Computed values

HSE06 on r2SCAN geometries run on a-InGaZnO4 model prepared by cooling at 3 K/ps, O atom (bonded to 3 In at 2.12 to 2.23 Å), defect-free, melt-quenched sample 2 (remark: such values missed their lab check; a learned potential made the glass) finished: quadrupole coupling C_Q of ¹⁷O = 4.76 MHz